Computed values

AlTa2C [P63/mmc], gold at the aluminum position by RPBE on r²SCAN geometries (remark: not checked against measurements) → solution energy (against bulk Au and bulk Al) 0.35 eV
GaN:Sr,Ge (4.17 and 4.17 cat%, respectively), layered hexagonal structure with the layers fixed flat, fully relaxed, single Ga44Sr2Ge2N48 SQS by r²SCAN+rVV10 (remark: not checked against measurements) → energy relative to the wurtzite phase 479.8 meV per formula unit
amorphous carbon-doped silicon oxide (SiCOH) with a methyl/Si molar ratio of one third (represented by Si30C10O55H30), reaction Si-CH3 + HBr → Si-Br + CH4 of one molecule with one Si-CH3 bond, one site picked for a low-lying product, d(Si–C) = 1.84 Å, attacked Si bound to 3 O + 1 C, leaving C to 3 H + 1 Si, ∠Si–C–X = 111°, 111°, 111° by PBE0-D3(BJ) on r²SCAN+rVV10 geometries (remark: the same calculation in r2SCAN+rVV10 missed its lab check on reaction energies; the glass is a bond-switching model) → reaction energy (from the free gas and the empty glass, with the by-product removed to the gas, negative if favourable) -0.99 eV
Ni(CO)/NiAl(110) adsorption system (Al/Ni-terminated, 4.3 Al(CH3)/nm² preadsorbed), simulation cell of 0.94 nm² in the surface plane by r²SCAN+rVV10//rev-vdW-DF2 (remark: the same calculation in rev-vdW-DF2 missed its lab check on clean surfaces) → formation energy (against Ni(s), CH4(g), H2O(g) and H2(g)) 0.43 eV, change in adsorption energy from the clean surface (positive if weaker) -1.92 eV
splitting of surface-bound Si2H6 into 2 surface-bound SiH3 fragments on molybdenum(321) with a pre-existing silicon coverage of 5.4 atoms per nm², simulation cell of 1.11 nm² in the surface plane by harmonic transition-state theory on rev-vdW-DF2 (remark: this method missed its lab check on clean surfaces' barriers; an adsorbed state may be short-lived; the barrier may be far too high, as the top wasn't joined to the reactant; no saddle, as the path falls straight to the products; further bonds break past the saddle) → log10 of the backward rate constant in s⁻¹ (300 °C, per site at unit coverages) -3.1
bare AlAs(001)-c(4×4)β, reaction PH3(g) → PH2* + H* (dissociative adsorption) at the two atoms of one dimer (bare As and bare As), dimer at the middle position of its block, surface cell of 1.28 nm² by rev-vdW-DF2//r²SCAN+rVV10 (remark: r2SCAN+rVV10 missed its lab check on barriers) → activation barrier (from the adsorbed state) 1.80 eV, transition-state energy (relative to the separated reactants) 1.57 eV, overall barrier (largest rise from any state to a later one) 1.80 eV
cubic GaP, chlorine hopping between interstitial positions, path: the lowest for long-range travel, charge -1 by DFT-HSE06 (remark: a rival form or path lies close; not checked against measurements) → lowest principal value of the saddle's elastic dipole less the ground state's orientation average (positive if it expands the crystal) -5.7 eV, middle principal value of the saddle's elastic dipole less the ground state's orientation average (positive if it expands the crystal) -2.8 eV, highest principal value of the saddle's elastic dipole less the ground state's orientation average (positive if it expands the crystal) 11.0 eV
wurtzite GaN, fluorine in an interstitial position neighboring lithium at the gallium position, charge -2, spin 1/2, about Cs symmetry, nucleus: Ga with 4 N at 1.88 to 1.97 Å, 1.88 Å from the atom with the most spin by PBEsol on HSE06 geometries (remark: the isotropic part lacks core polarization) → isotropic ⁶⁹Ga hyperfine coupling a -81.8 MHz, axial ⁶⁹Ga hyperfine coupling b (A∥ = a + 2b) 2.23 MHz